DFT results

Task: estimate the r2SCAN+rVV10 result for a two-dimensional CuInP2S6 monolayer of the CuInP2S6 type (at -1% biaxial strain, relaxed from a polar start, dipole pointing up) (remark: not checked against measurements).
Answer: distance from 6-fold coordinated indium to the nearest sulfur atom 2.57 Å, largest In-S separation within the 6-atom coordination shell of In 2.72 Å and Cu-S distance (Cu with 3 neighbors) 2.20 Å